DFT results

Calculations on the (110) face of HgTl (Pm3̄m) (slab thickness = 10.6 Å) with PBEsol yield a calculated electronic band gap of 0.00 eV.
Calculations on Ca substituting for Mo in MoP (P3m1) (1 in 18) with r²SCAN yield an energy of substitution of 1.55 eV.
With HSE06, we obtain for a neutral Mg vacancy in Ba2MgP2 (Ibam) (30-atom cell) a calculated widest band gap in the vicinity of the Fermi level of 1.403 eV and a calculated highest occupied to lowest unoccupied eigenvalue gap of 0.000 eV.
With optB88-vdW, we obtain for TiV₄Pt₅ (P4/mmm) a density of states N(E) averaged over approximately EF ± 0.2 eV of 0.778 states/eV per atom.
Calculations on the (111) face of cesium hexabromouranate(IV) (Fm3̄m) (slab thickness = 19.1 Å) with HSE06 yield a largest local magnetic moment (spin contribution) of 2.045 Bohr magnetons.
With SCAN+rVV10, we obtain for Rh₃In₄ (R3̄m) (remark: doubtful: it includes the strain energy of another functional's geometry) a heat of formation of -0.46 eV per atom.
With r²SCAN, we obtain for the (101̄1) face of Fe₃Ga₂ (R3̄m) (slab thickness = 13.5 Å) a density of states N(E) averaged over approximately EF ± 0.2 eV of 0.463 states/eV per atom, a spin polarisation in the vicinity of the Fermi level of -38.01 % and a largest local magnetic moment (spin contribution) of 2.957 Bohr magnetons.
With CHGNet 0.3.0 (machine-learned potential), we obtain for BaMnPtO₆ (P312) an arithmetic mean of the Voigt and Reuss shear moduli of 23.11 GPa, an aggregate Young's modulus Y (VRH) of 62.33 GPa, an elastic modulus C11 of 113.4 GPa, an elastic modulus C12 of 62.90 GPa, an elastic modulus C13 of 48.51 GPa and an elastic modulus C33 of 83.77 GPa.
With r²SCAN, we obtain for Ga_Si (next to 4 Mn and 1 Si) in MnFeSi₄ (P4/mmm) (1-in-36 replacement) an a of 2.713 Å, a c lattice constant of 10.26 Å, a ⟨d⟩ from the doped site to its 5 NNs of 2.458 Å and a per-atom volume change ΔV/V0 of 0.482 %.
Calculations on C_N (site 1 of 5) in Ga₇AlN₅P₃ (Pm) (1-in-10 replacement) with HSE06 yield an energy of substitution of 2.01 eV.
With PET-OMat-S (machine-learned potential), we obtain for MnCoGa (I4mm) a lowest zone-center optical phonon frequency (negative if imaginary) of 193.6 cm-1.
With WC, we obtain for Zr6PdIn (I4/mmm) (remark: doubtful: it includes the strain energy of another functional's geometry) a heat of formation of -0.24 eV per atom.
Calculations on Au_Cu in Ti₂CuAl₃ (P3m1) (1-in-4 replacement) with r²SCAN yield a density of states N(E) averaged over approximately EF ± 0.4 eV of 0.652 states/eV per atom.
Calculations on Hf₂Co₂In (P4/mbm) with LDA yield a calculated electronic band gap of 0.00 eV.
Calculations on Zr substituting for V in Na3VF6 (P21/c) (1 in 4) with PBEsol yield an energy of substitution of -2.90 eV.
Calculations on V_S⁰ (site 2 of 4) in a sheet of Hf₄ZrS₈Te₂ (30 atoms per supercell) with HSEsol+SOC yield an ionisation energy of 5.17 eV.
With MS1, we obtain for IrCoPbO₆ (P3̄1m) a density of states N(E) averaged over approximately EF ± 0.4 eV of 0.587 states/eV per atom, a spin polarisation in the vicinity of the Fermi level of -15.92 % and a largest local magnetic moment (spin contribution) of 0.264 Bohr magnetons.
Calculations on Hᵢ⁰ in CaPb₄S₅ (I4/m) (40 atoms per supercell) with HSE06 yield a calculated widest band gap in the vicinity of the Fermi level of 1.573 eV and a calculated highest occupied to lowest unoccupied eigenvalue gap of 0.000 eV.
Calculations on VGeO4 (I41md) with optB88-vdW+U yield a net magnetic moment μ of 0.17 μB/atom.
With r²SCAN, we obtain for the (110) face of tetragonal Zr₂Cu (slab thickness = 4.5 Å) a surface energy of 1.78 J/m^2.
With optB86b-vdW, we obtain for V_Cu⁰ in Nb₂CuC (P6₃/mmc) (32 atoms per supercell) a density of states N(E) averaged over approximately EF ± 0.4 eV of 0.681 states/eV per atom.
Calculations on the (101̄1) face of Fe₇Pt₆ (R3̄m) (slab thickness = 12.2 Å) with PBEsol yield an avg. NN distance rNN of 2.482 Å, a film thickness (nucleus to nucleus) of 11.60 Å and a closest atom–atom distance of 2.319 Å.
With r²SCAN, we obtain for Bi_Ca in SrCa₂As₂ (P3̄m1) (1-in-12 replacement) (remark: doubtful: the moment doesn't fit the electron count, so bands are partly filled on this k-mesh) a net magnetic moment of the simulation cell (spin only) of 0.780 Bohr magnetons and a largest local magnetic moment (spin contribution) of 0.149 Bohr magnetons.
With MS-B86bl, we obtain for the (101̄0) face of ZrAu₂Al (P6₃/mmc) (slab thickness = 7.6 Å) a WF of 4.11 eV.